DFT (PBEsol) predicts that MgP2O6 [P-31m] has a volume of 8.7 Å3/atom.
HSE06 hybrid DFT predicts that Cu₂SiS₃ [#36] has a volume of 17.9 Å3/atom.
HSE06 hybrid DFT predicts that Hf2V3Mn [R-3m] has a volume of 15.4 Å3/atom.
SG4 predicts that PdAuCuIn [#2] has a volume of 15.7 Å3/atom.